Calculated properties

Rh2In5 (C2/m, No. 12) | DFT (r2SCAN) | volume: 20 Å³/atom
Na2LiB5P2O14 (P2_1/m, No. 11) | DFT (r2SCAN) | volume: 12 Å³/atom
Ag3Zn12Ga (P4/mmm, No. 123) | DFT (r2SCAN) | volume: 15 Å³/atom
NpSb3S6 (P2_1/m, No. 11) | r2SCAN+rVV10 | volume: 25 Å³/atom
C11H19Cl2FeN2PS (P-1, No. 2) | r2SCAN+rVV10 | volume: 10 Å³/atom
CaGeTe2 (P4/mmm, No. 123) | r2SCAN+rVV10 | volume: 29 Å³/atom
CuNiCoSe4 (Imma) | DFT (r2SCAN) | volume: 18 Å³/atom
Na2ThPuN4 (P2/m, No. 10) | DFT (r2SCAN) | volume: 16 Å³/atom